## bilayer of one GaSe-type InTe layer on one polar α-In2Se3-type Ga2Se3 layer, √3×√3 on 2×2 cells, rotated by 30°, the polar layer strained to fit, as the polar layer's dipole switches from away from GaSe-type InTe to toward it
HSE06-D3(BJ) on r2SCAN+rVV10 geometries results
remark: not checked against measurements
energy change per unit area: 1.16 meV/Å²
change in the vacuum-to-vacuum electrostatic potential difference, Δ(φ_above − φ_below): 2.653 V